Calculated properties

crystal, symmetry, method, remark, result
BaCs2S2, #166, r²SCAN+rVV10, -, formation energy from the elements -1.62 eV atom⁻¹
Ba3Bi2O9Te, #165, DD-r²SCANH with spin-orbit coupling, -, DD-r2SCANH minimum direct gap minus fundamental gap 0.16 eV
BC4N, #156, r²SCANh, -, computed minimum direct energy gap 5.64 eV; crystallographic density Dx 3.53 g cm⁻³
MnAu2F8, P21/c, r²SCAN+U, -, atomic volume 14.8 Å3/atom
P3Ta3Ti2, #193, r2SCAN meta-GGA, -, computed bandgap 0.00 eV
ordered RuAs0.5P1.5, #6, r2SCAN meta-GGA, -, crystallographic density Dx 6.76 g cm⁻³; formation energy ΔEcp relative to the most competing phases 14 meV atom⁻¹; cohesive energy (E_coh) 4.89 eV atom⁻¹
Al3CuPt, #156, r²SCAN+rVV10, -, crystallographic density Dx 7.38 g cm⁻³; formation energy ΔEcp relative to the most competing phases 12 meV atom⁻¹; cohesive energy (E_coh) 4.93 eV atom⁻¹; total density of states (TDOS) at EF 0.18 per eV per atom
O6PrRuTc, #149, r2SCAN meta-GGA, 4f levels left out, computed minimum direct energy gap 0.63 eV